DFT results

formula; case; theory; remark; resonant phonon-scattering frequency [THz]
4H-silicon carbide; tantalum-for-silicon substitution (Ta_Si), 4H polytype, quasicubic silicon site, +1 charge state; r²SCAN + T-matrix; "not checked against measurements; the defect's scattering is probably a little low; a weak resonance can come from the cell's size"; 3.5